Simulation summary

PET-OMat-S (machine-learned potential) run on cobalt nickel phosphide (Co2Ni4P3) in Amm2, #38 (remark: doubtful: the cell and its end members may not have kept one structure) finished: mixing energy relative to Ni2P and Co2P in the P-62m structure = -1.716 meV per atom